Calculated properties

## SrAg₂SnS₄ (No. 23)
r²SCAN results
incompressibility: 42 GPa

## cubic disodium tungstate
r2SCAN+rVV10 results
incompressibility: 65 GPa

## Pd₁₅MoSe₃₂ (No. 2)
r²SCAN results
incompressibility: 55 GPa

## CaEu₄O₅ (No. 87)
r²SCAN results
incompressibility: 106 GPa

## Ag₈Sn₃VTe₄S₈ (No. 42)
r2SCAN+rVV10 results
incompressibility: 52 GPa

## Li₂CaTiO₄ (No. 121)
r2SCAN+rVV10 results
incompressibility: 91 GPa

## Gd2W3O12 (C2/c)
r²SCAN results
incompressibility: 76 GPa

## Y15CoO16(O2)8 (Cm)
r²SCAN results
incompressibility: 152 GPa

## double perovskite Ba₂NiOsO₆
r²SCAN results
incompressibility: 146 GPa

## Mg₇NiO₈ (No. 123)
r²SCAN results
incompressibility: 171 GPa

## KCuSe (No. 194)
r2SCAN+rVV10 results
incompressibility: 43 GPa

## post-spinel NaRu₂O₄
r²SCAN results
incompressibility: 174 GPa

## TiW₁₅Ru₄₈ (No. 42)
r²SCAN results
incompressibility: 329 GPa

## Y₃HgSe₂ (No. 71)
r2SCAN+rVV10 results
incompressibility: 75 GPa

## Nb5W3 (R-3m)
r²SCAN results
incompressibility: 221 GPa

## La₅Al₂ (No. 15)
r²SCAN results
incompressibility: 38 GPa